Calculated properties

Formula & Symmetry & Functional & Remark & ω$_{max}$(Γ) [cm⁻¹] \\
\hline
trigonal Cd6 S1 Te5 & P$\bar{3}$m1 & r²SCAN & without LO-TO splitting & 188 \\